Simulation summary

| Compound | Space group | Theory | Atomic volume [Å³ per atom] |
|---|---|---|---|
| NbCrN2 | Pmm2, no. 25 | CHGNet 0.3.0 (machine-learned potential) | 9.8 |